Computed values

At the HSE06 hybrid DFT level, Ruddlesden-Popper Ba2SnO4 (I4/mmm) (+1% uniaxial strain along [110]) shows a computed min. direct gap of 4.678 eV.

At the SevenNet-0 (machine-learned potential) level, Ta4Nb7Mo (I4/mmm) shows a volume of 18.0 Å3/atom.

At the DD-r²SCANH level, NaLuTe2 (R-3m) shows a computed band gap Eg of 2.36 eV.

At the HSE06 hybrid DFT level, NbAg (P4/nmm) shows a computed band gap Eg of 0.00 eV.